[DFT-r2SCAN] NiAs-type scandium monotelluride, +2% [1-100] uniaxial strain (remark: without LO-TO splitting): top zone-centre optical mode = 209 cm^-1